{"formula": "Cu", "sg": "Fm-3m, No. 225", "case": "foreign Ag atom on the (111) crystal face, Ag_ad attached to the A step, unreconstructed (557) vicinal with 12.4 Å wide terraces, step coverage 1 Ag per 7.6 Å", "xc": "GGA-PBEsol", "remark": "converged only to about 0.04 eV", "work function change relative to the clean surface [eV]": -0.15}
{"formula": "Ru", "sg": "P6_3/mmc, No. 194", "case": "foreign Cu atom on the (0001) crystal face, unreconstructed vicinal (01-19), alternating A/B steps, avg. terrace width 10.5 Å, Cu site: step-attached adatom at close-packed A step (square microfacet), step coverage: 1 Cu/8.1 Å", "xc": "GGA-PBEsol", "remark": "converged only to about 0.04 eV", "work function change relative to the clean surface [eV]": -0.03}